{"compound": "Ga₃Al₅P₅Sb₃", "space_group": "#25", "system": "point defect B(Al) (site 2 of 5), 1 in every 10 substituted", "method": "PBEsol", "substitution energy [eV]": 1.55}
{"compound": "Fe4PtNi3", "space_group": "P4/mmm", "system": "Zn substituting for Ni (site 1 of 3), 1 in 12", "method": "r2SCAN+rVV10", "substitution energy [eV]": 0.28}
{"compound": "Ni2AuSn4", "space_group": "R-3m", "system": "In substituting for Au, 1 in 4", "method": "LDA", "remark": "doubtful: it includes the strain energy of another functional's geometry", "substitution energy [eV]": 0.65}
{"compound": "ZrNbMn₂", "space_group": "#225", "system": "point defect W(Nb), 1 in every 8 substituted", "method": "BEEF-vdW", "remark": "doubtful: it includes the strain energy of another functional's geometry", "substitution energy [eV]": 0.16}
{"compound": "CsAgTeS3", "space_group": "P21/c", "system": "Sb substituting for S (site 3 of 3), 1 in 12", "method": "MACE-MPA-0 (machine-learned potential)", "substitution energy [eV]": 1.37}
{"compound": "CaPt₂AuO₆", "space_group": "#12", "system": "point defect C(O) (3-fold site), 1 in every 18 substituted", "method": "HSE06", "remark": "doubtful: it includes the strain energy of another functional's geometry", "substitution energy [eV]": 3.10}
{"compound": "Ni₂In₃", "space_group": "#164", "system": "point defect Ru(In) (11-fold site), 1 in every 18 substituted", "method": "r2SCAN+rVV10", "substitution energy [eV]": 1.74}
{"compound": "Ti₄GaSiC₂", "space_group": "#187", "system": "point defect Hg(Ga), 1 in every 4 substituted", "method": "PET-MAD-S 1.6 (machine-learned potential)", "substitution energy [eV]": 0.82}
{"compound": "Pd2Si", "space_group": "P31m", "system": "Sb substituting for Si (site 2 of 2), 1 in 9", "method": "r2SCAN+SOC", "remark": "doubtful: it includes the strain energy of another functional's geometry", "substitution energy [eV]": 0.69}
{"compound": "In₅Al₃As₂Sb₆", "space_group": "#6", "system": "point defect Se(Sb) (site 1 of 6), 1 in every 12 substituted", "method": "PET-OMat-S+D3(BJ) (machine-learned potential)", "substitution energy [eV]": -0.58}
{"compound": "Ta3B4", "space_group": "Immm", "system": "Nb substituting for Ta (12-fold site), 1 in 15", "method": "r2SCAN", "substitution energy [eV]": -0.14}
{"compound": "In₃Al₂P₅", "space_group": "#8", "system": "point defect Pb(Al) (site 1 of 2), 1 in every 6 substituted", "method": "r2SCAN", "substitution energy [eV]": 2.00}
{"compound": "Ca₂Pd₃AuSi₄", "space_group": "#115", "system": "point defect Cd(Au), 1 in every 4 substituted", "method": "r2SCAN+SOC", "substitution energy [eV]": 0.92}
{"compound": "metacinnabar (HgS)", "system": "point defect Co(Hg), 1 in every 16 substituted", "method": "AM05", "remark": "doubtful: it includes the strain energy of another functional's geometry", "substitution energy [eV]": 0.55}
{"compound": "TiS₂", "space_group": "#141", "system": "point defect Mo(Ti), 1 in every 8 substituted", "method": "SevenNet-0+D3(BJ) (machine-learned potential)", "substitution energy [eV]": 1.81}
{"compound": "4Hc-TaSe2", "space_group": "P63mc", "system": "Sn substituting for Se (site 1 of 4), 1 in 24", "method": "PET-OMAD-S (machine-learned potential)", "remark": "doubtful: it includes the strain energy of another functional's geometry", "substitution energy [eV]": 2.02}